DFT results

Crystal, Symmetry, Functional, Result, expt.
La2Pt6Al, P-3m1, r2SCAN, density of states at the Fermi level 0.27 per eV per atom, -
YMgZr, Pmmn, r2SCAN, 400–700 nm absorption cross section per volume of a sphere in water in the small-particle limit 15 μm²/μm³; 700–1350 nm absorption cross section per volume of a sphere in water in the small-particle limit 3.7 μm²/μm³, -
Au2GeSb, R-3m, r2SCAN, cell volume per atom 21 Å³ per atom, -
K2IF, P4/nmm, r²SCAN shifted to the HSE06 gap + SOC, energy at which direct absorption first reaches 1 per micrometre 5.17 eV; computed energy difference ΔE (absorption onset minus band gap) 0.04 eV; energy at which direct absorption first reaches 10 per micrometre 5.95 eV; absorption coefficient at 589 nm from direct transitions 0.00 per μm; limiting efficiency of a 0.5-micrometre-thick solar cell based on the direct absorption spectrum 0.0 %, -
SrCu2Se2, Fddd, r2SCAN, "effective mass of holes in the b direction 0.34 m_0; hole effective mass along the c axis 0.59 m_0; m*_h,a 0.66 m_0", -
CaCr2O6, C2/m, r²SCAN+U, Cr–O nearest-neighbor distance 1.59 Å; Ca–O nearest-neighbor distance 2.34 Å, -
HfTa(AsO4)3, R3c, r2SCAN, electron mass m* in the basal (ab) plane 1.9 m_0; m_e*[001] 2.0 m_0, -
CsScO2, I-42d, r2SCAN, computed energy gap 4.5 eV, -
C28H12F4I2N2, P-1, r²SCAN+rVV10 shifted to the HSE06 gap, n(589 nm) at 31° from the a axis 1.58; index of refraction at 589 nm along a principal axis tilted 38° from b 2.26; 589 nm refractive index for polarization 21° off the c-axis 2.76, -
Mg5Au2Sn2, Cmce, r2SCAN, occupation n_5d per Au atom 9.8; normalized first moment of the occupied Au 5d projected density of states about E_F -5.17 eV; occupation n_5s per Sn atom 1.8; normalized first moment of the occupied Sn 5s projected density of states about E_F -7.14 eV; occupation n_5p per Sn atom 3.6; normalized first moment of the occupied Sn 5p projected density of states about E_F -2.23 eV, -
ZrMn6Sn4Ge2, P6/mmm, r2SCAN, mean Zr Bader volume 15.8 Å3; mean Mn Bader volume 13.0 Å3; mean Sn Bader volume 22.8 Å3; mean Ge Bader volume 19.5 Å3, -
Ca2Ir2P, C2/c, r2SCAN, real part of the dielectric constant at a wavelength of 633 nm 3.3; imaginary part of the dielectric constant at a wavelength of 633 nm 13, -
wurtzite BP, -, r2SCAN, pressure coefficient of the band gap dE_g/dP -28.0 meV/GPa; computed bandgap volume deformation potential α_V 4.75 eV; computed volume deformation potential of the minimum direct band gap -0.07 eV; bulk modulus of elasticity 170 GPa, BP (F-43m): bulk modulus 173 GPa
La2CoAgC, P4/mmm, r2SCAN, density of states at the Fermi level 0.45 per eV per atom, -
Pd4Pt2Bi, C2/m, r2SCAN, elastic stiffness constant C44 37.2 GPa; elastic stiffness constant C55 30.8 GPa; elastic stiffness constant C66 56.6 GPa; elastic stiffness constant C15 -29.8 GPa; elastic stiffness constant C25 8.4 GPa; elastic stiffness constant C35 11.3 GPa, -
Ca2MnAl2Si4BO16, P-1, r²SCAN+U, B–O nearest-neighbor distance 1.43 Å; Si–O nearest-neighbor distance 1.59 Å; Al–O nearest-neighbor distance 1.84 Å; Mn–O nearest-neighbor distance 2.03 Å; Ca–O nearest-neighbor distance 2.26 Å, -
Zr2FeP, P21/m, r2SCAN, heat of formation -0.8 eV atom⁻¹, -
Sc3Zn9Al2, Immm, r2SCAN, smallest zinc–zinc separation d_min 2.42 Å; Zn–Al nearest-neighbor distance 2.53 Å; Sc–Zn nearest-neighbor distance 2.89 Å, -
Li6O(PO4)Cl, F-43m, r²SCAN shifted to the HSE06 gap, static refractive index n(0) 1.61; ion-clamped dielectric constant 2.58; real refractive index (589 nm) 1.62; constringence 63; energy at which direct absorption first reaches 1 per micrometre 7.30 eV; computed energy difference ΔE (absorption onset minus band gap) 0.01 eV, -
Cs2K2IrO4, C2/m, r2SCAN, heat of formation -1.4 eV atom⁻¹, -
Mg2PdSi, P63/mmc, HSE06, computed energy gap 0.0 eV, -
Ti4Rh2Pd3, C2/m, r2SCAN, Ti–Pd nearest-neighbor distance 2.59 Å; Ti–Rh nearest-neighbor distance 2.60 Å, -
HfZr2N, Cmc21, r2SCAN, shear modulus G 78.4 GPa; Young modulus 198 GPa; Poisson's coefficient ν 0.26; crystal density 8.69 g/cm³; bulk modulus of elasticity 139 GPa; universal anisotropy 0.24, -
BaNiZr2N4, Cmcm, r2SCAN, Ni–N nearest-neighbor distance 1.91 Å; Zr–N nearest-neighbor distance 2.15 Å; Ba–N nearest-neighbor distance 2.72 Å, -
CuSb, P63/mmc, r2SCAN, occupation n_3d per Cu atom 9.7; normalized first moment of the occupied Cu 3d projected density of states about E_F -3.66 eV; occupation n_5s per Sb atom 1.8; normalized first moment of the occupied Sb 5s projected density of states about E_F -9.48 eV; occupation n_5p per Sb atom 3.5; normalized first moment of the occupied Sb 5p projected density of states about E_F -3.64 eV, -
Sr6In5Ga, Cmmm, r2SCAN, density of states at the Fermi level 0.51 per eV per atom, -
La3Cu2In3, P-62m, r2SCAN, interband imaginary permittivity ε″ at 3 eV 9.1; interband imaginary permittivity ε″ at 5 eV 5.2, -
C15H10ClFO, P-1, r²SCAN+rVV10, m_h* (15° from b) 2.4 m_0; hole eff. mass (30° from bc-plane normal) 8.9 m_0; hole effective mass along a direction 14° from [1−11] 28 m_0, -
Ni2RhB, Cmcm, r2SCAN, log-log slope of magnetic moment versus volume 2.02; bulk modulus of elasticity 250 GPa, -
VMoPd, P4/nmm, r2SCAN, cell volume per atom 15 Å³ per atom, -
Zr5GeBi3, P63/mcm, r2SCAN, real part of the dielectric constant at a wavelength of 633 nm -0.54; imaginary part of the dielectric constant at a wavelength of 633 nm 17, -
Rb2KBiBr6, P21/c, r²SCAN+rVV10, ΔE_hull 13 meV atom⁻¹; E_coh 2.96 eV atom⁻¹; crystal density 4.01 g/cm³; formation energy E_f calculated with spin–orbit coupling (SOC) -1.515 eV atom⁻¹, -